{"formula": "InTi₄CuSe₈", "sg": "I-4m2", "case": "neutral Se-site vacancy (next to 1 In and 3 Ti), 28-atom cell", "xc": "r2SCAN", "average nearest-neighbor outward relaxation at the defect site [Å]": -0.072, "largest host-atom relaxation distance [Å]": 0.841}
{"formula": "GaIn₅P₂Sb₄", "sg": "P1", "xc": "PBEsol", "electronic density of states near the Fermi level (within about 0.4 eV) [states/eV per atom]": 0.066}
{"formula": "bcc elemental chromium", "case": "substitutional Co, 12.5% Co", "xc": "LDA", "electronic density of states near the Fermi level (within about 0.4 eV) [states/eV per atom]": 0.946, "DOS spin polarization near EF [%]": 8.70, "net spin magnetisation per cell [Bohr magnetons]": 2.325, "maximum spin magnetic moment on a single atom [Bohr magnetons]": 0.996}
{"formula": "rocksalt tantalum(IV) carbide", "sg": "Fm-3m", "xc": "MS-PBEl", "electronic density of states near the Fermi level (within about 0.4 eV) [states/eV per atom]": 0.303}